First-principles data

Task: estimate the DFT-PBEsol result for Ba5 Se4 Te1 (Immm) (remark: doubtful).
Answer: electron effective mass 0.40 m_e

Q: What does DFT-r2SCAN give for Co3 Ni2 Pt1 (P4/mmm) (constrained to the PtNi2Al3 lattice)?
A: The mean distance to the nearest neighbour is 2.510 Å and the mean distance from the Co site to its first shell of neighbours is 2.678 Å.

Q: What does PET-OMAD-S (machine-learned potential) give for ZrGe (Cmcm) (+3% biaxial strain in the (001) plane, other dimensions held)?
A: The lowest optical phonon at the zone centre (negative if imaginary) is 90.28 cm⁻¹.

Task: estimate the DFT-PBEsol result for Mo1 Ta7 (Cmmm) (-1.6% isotropic strain within the (010) plane).
Answer: density of states within about 0.2 eV of the Fermi level 1.148 states/eV per atom, energy relative to the unstrained cell 8.411 meV/atom and mean in-plane stress, positive in tension -5.013 GPa